compound & system & method & remark & result \\
\hline
the reaction SiF3* → SiF2* + F* on Ru(0001) & - & rev-vdW-DF2 & - & Si-F distance in the transition state (breaking bond) 2.45 Å; magnitude of the transition state's imaginary frequency (rigid slab) 188 cm-1; net Bader charge on the adsorbate in the transition state -0.37 e; zero-point correction to the forward barrier -0.04 eV \\
underdense amorphous InGaZnO₄ of density 4.75 g/cm³ & O atom (bonded to 4 Zn; 3.64 Å from the defect) at an O vacancy (charge 0; the missing O was bonded to 1 In and 2 Ga; nearest metals Ga at 1.5 Å, In at 1.9 Å, Ga at 2.7 Å, Zn at 3.2 Å and Zn at 3.3 Å) & r2SCAN meta-GGA & such values missed their lab check; a learned potential made the glass & quadrupole coupling C_Q of ¹⁷O 3.16 MHz; field-gradient asymmetry η 0.43 \\